{"compound": "hexagonal Ca5V3O13", "space_group": "P-6", "method": "r2SCAN+U", "modulus of rigidity [GPa]": 31, "elastic modulus (E) [GPa]": 82}
{"compound": "Pd2AuGe", "space_group": "Pnma", "method": "r2SCAN meta-GGA", "atomic volume [Å³/atom]": 16.1}
{"compound": "tetragonal Ni2CuZn2Si", "space_group": "P4/mmm", "method": "r2SCAN meta-GGA", "atomic volume [Å³/atom]": 11.6}
{"compound": "Ti2Ru3Sb", "space_group": "P-3m1", "method": "r2SCAN meta-GGA", "atomic volume [Å³/atom]": 15.1}
{"compound": "monoclinic Ta2Nb4SbS7", "space_group": "Pm", "method": "r2SCAN meta-GGA", "net spin moment [μ_B/atom]": 0.00}
{"compound": "rhombohedral LiNiCuZnSb2", "space_group": "R3m", "method": "r2SCAN+rVV10", "crystal density [g/cm³]": 7.02, "decomposition energy ΔEd (compound minus competing phases) [meV atom⁻¹]": 35, "atomization energy per atom [eV per atom]": 3.27, "N(EF) [per eV per atom]": 0.37}
{"compound": "tetragonal Fe2Ga", "space_group": "P4/mmm", "method": "r2SCAN meta-GGA", "atomic volume [Å³/atom]": 12.4}
{"compound": "tetragonal SrBiO3", "space_group": "P42/n", "method": "r2SCAN meta-GGA", "net spin moment [μ_B/atom]": 0.00}
{"compound": "orthorhombic AgInSnSe2S2", "space_group": "Imma", "system": "(110) facet", "method": "r2SCAN meta-GGA", "E_surf [J/m2]": 0.38}
{"compound": "monoclinic NaTcO3", "space_group": "P21/m", "system": "(011) facet", "method": "r2SCAN meta-GGA", "E_surf [J/m2]": 0.77}
{"compound": "hexagonal Ti4Ta2Sn3C4", "space_group": "P63/mmc", "method": "r2SCAN meta-GGA", "crystal density [g/cm³]": 8.52, "decomposition energy ΔEd (compound minus competing phases) [meV atom⁻¹]": 23, "atomization energy per atom [eV per atom]": 6.48, "N(EF) [per eV per atom]": 0.35}
{"compound": "monoclinic Ba2Fe2GeO7", "space_group": "Cc", "method": "r2SCAN+U", "crystal density [g/cm³]": 4.90, "decomposition energy ΔEd (compound minus competing phases) [meV atom⁻¹]": 19}
{"compound": "monoclinic Nb20Co3Pt6Al", "space_group": "Pm", "method": "r2SCAN meta-GGA", "atomic volume [Å³/atom]": 16.6}
{"compound": "monoclinic RbKCuVSe4", "space_group": "C2", "method": "r2SCAN+rVV10", "bulk modulus B0 [GPa]": 23}
{"compound": "tetragonal ZnBeSiO4", "space_group": "I-4", "method": "r2SCAN meta-GGA", "self-trapping energy for holes [eV]": 0.87, "position of the hole polaron level relative to the valence band edge [eV]": 2.31}
{"compound": "orthorhombic Hf2B3", "space_group": "Cmcm", "system": "(010) facet", "method": "r2SCAN meta-GGA", "E_vac − EF [eV]": 3.97}